{"compound": "Rh2B3", "space_group": "P63/mmc, hexagonal", "method": "DFT-PBEsol", "min. optical phonon freq. at Γ (imag. as negative) [cm^-1]": 103.0}
{"compound": "TiNbSi2As2", "space_group": "P4mm, tetragonal", "method": "rev-vdW-DF2", "volume per atom [Å³ per atom]": 16}
{"compound": "Os4Si3Ge", "space_group": "R3", "method": "SCAN", "effective mass of electrons [mₑ]": 1.54}
{"compound": "Lu3Zr2N4", "space_group": "P-3m1, trigonal", "method": "PET-OMAD-S (machine-learned potential)", "compression modulus [GPa]": 178}
{"compound": "Mg2SrWO6", "space_group": "C2/m, monoclinic", "method": "TASK", "effective mass of electrons [mₑ]": 1.26}
{"compound": "LaYCo", "space_group": "Immm, orthorhombic", "system": "P = 6 GPa", "method": "DFT-r2SCAN", "volume per atom [Å³ per atom]": 23}
{"compound": "Cs3KRb2Au3I3", "space_group": "Cm, monoclinic", "method": "DFT (LDA)", "calculated electronic band gap [eV]": 2.9}
{"compound": "TiPd2", "space_group": "I4/mmm", "method": "RPA@r2SCAN", "formation enthalpy [eV atom⁻¹]": -0.7}
{"compound": "Cu2HgZrSe2Te2", "space_group": "Fmm2, orthorhombic", "method": "DFT (LDA)", "formation enthalpy [eV atom⁻¹]": -0.4}
{"compound": "CaPtAs2O8", "space_group": "C2/m, monoclinic", "system": "under biaxial strain of +1% in the (001) plane", "method": "DFT-r2SCAN", "remark": "doubtful: two programs disagree under PBEsol", "minimum first-shell distance around O [Å]": 1.644}
{"compound": "La2AsTe", "space_group": "R-3m, rhombohedral", "system": "under biaxial strain of +1% in the (11-20) plane", "method": "DFT-r2SCAN", "unit-cell edge length c [Å]": 22.61, "calculated density [g/cm^3]": 6.163, "nearest-neighbor distance averaged over all atoms [Å]": 3.121, "minimum first-shell distance around As [Å]": 3.059, "first-shell As bond distance (max.) [Å]": 3.086, "strain perpendicular to the (11-20) plane [%]": -0.728}
{"compound": "CaLaSi2", "space_group": "Pmc21", "method": "DFT-r2SCAN", "density of states within about 0.2 eV of the Fermi energy [states/eV per atom]": 0.669}